Within r2SCAN-D4/SMD//B3LYP-D4, the aqueous cleavage of the Si-C bond of Si(OH)3-CH2OH (a cluster model of a low-k film, as made or after a plasma) by acid hydrolysis with H3O⁺ (3 further explicit waters, etchant at 1 mol/L, dissociative path) (remark: this method missed its lab check; no saddle was found, so a constrained structure stands in for it; probably too high, as the hydronium must stay beside the bond) is found to have a Gibbs energy of the second transition state relative to the separated reactants (Si-O forms and H transfer, 25 °C) of 116.6 kJ/mol. Within r2SCAN, an extra C atom in amorphous WSi2 (in one cell, at the highest saddle of the easiest endless path, with nearby atoms Si 1.84, Si 1.85, Si 1.89, Si 2.33, W 2.58 Å away) (remark: a learned potential made the glass) is found to have a Bader charge of C of -2.43 e, a rough partial volume of C of 8.6 Å³ and a largest displacement of a host atom (one of Si) of 0.67 Å. Within r2SCAN+rVV10, S/Cu(111) with 13.7 S atoms nm⁻² adsorbed on the originally clean surface (0.66 nm² slab cell) (remark: a rebuilt layer, which a real surface needn't reach; from a provisional projection) is found to have a mean ICOHP of the intact back bonds to Cu before the modification (lifted surface Cu bonded to 2 S of the added atoms) of -0.92 eV and a mean ICOHP of the intact back bonds to Cu after the modification (lifted surface Cu bonded to 2 S of the added atoms) of -0.57 eV. bixbyite In2O3 (space group Ia-3) (C2-symmetric In site) was studied in r2SCAN, where its distance from In to O (the 2 nearest O) equals 2.14 Å, its stretching force constant between In and O (the 2 nearest O) equals 6.1 eV/Å², its distance from In to O (the 3rd to 4th nearest O) equals 2.21 Å, its stretching force constant between In and O (the 3rd to 4th nearest O) equals 3.6 eV/Å², its distance from In to O (the 5th to 6th nearest O) equals 2.23 Å and its stretching force constant between In and O (the 5th to 6th nearest O) equals 3.3 eV/Å².